Compound & System & Theory & Remark & Result \\
\hline
TiN(001)–amorphous HfO2–TiN(001) junction with O added at an areal density of 5.2 nm⁻² & O atom (bonded to 4 Hf at 2.03 to 2.54 Å; 0.2 Å from the defect's centre; 4.2 Å into the amorphous HfO2 from the electrode's outer plane) at an O vacancy (4.2 Å into the amorphous HfO2 from the electrode's outer plane) in a stack & LAK ΔSCF on r²SCAN geometries & atoms' shifts narrowly missed their lab check; one small model of the interface; the stack has a lower, rebuilt form; includes a wider rearrangement of the stack; atoms move off their sites; the defect has rebonded away from its first site & O 1s core-level shift relative to the same atom in the defect-free structure 0.25 eV \\
gas-phase ion-pair formation e⁻ + tBuCOOH → (CH3)2CC(O)OH⁺ (rearranged) + CH3⁻ + e⁻ & parent molecule: pivalic acid & PBE0-D3(BJ)//ωB97X-D3(BJ) & not checked against measurements & 0 K thermochemical threshold energy 10.38 eV \\
Ti(OiPr)4 adsorbed on amorphous Al2O3 with 7.2 OH per nm² & molecularly adsorbed at 0.45 per nm² & rev-vdW-DF2//r²SCAN+rVV10 & not checked against measurements; one small patch, and a learned potential made the glass; the surface is metastable, as it has a lower form; a bond of the surface opens & ΔE_ads (negative means binding) -1.72 eV \\
amorphous InGaZnO4 (cooled at 270 K/ps) & O atom (of a hydroxyl; neighbours Ga at 1.85 Å (which has 4 O), In at 2.21 Å (5 O); H at 0.967 Å; 0.97 Å from the defect) at interstitial H (charge +1; as a hydroxyl; nearest metals Ga at 2.5 Å, In at 2.7 Å, Zn at 3.0 Å, In at 3.2 Å and Ga at 3.6 Å) & LAK ΔSCF on r²SCAN geometries & a learned potential made the glass; without the cell's charged background, about 0.2 eV higher per unit of positive charge & ΔEB(O 1s) with respect to the pristine-film O average 2.27 eV \\